DFT results

mBEEF predicts that AlC2GeMo4 (P-6m2) (constrained to the Nb4AlGeC2 lattice) has an electronic DOS in a window of about ±0.2 eV centered on the Fermi energy of 0.570 states/eV per atom.

HSE06 hybrid DFT predicts that MnNi3Pd (I4mm) has an electronic DOS in a window of about ±0.2 eV centered on the Fermi energy of 0.253 states/eV per atom, a near-EF spin polarization of -18.34 % and a largest local spin magnetic moment μ_spin of 3.896 μB.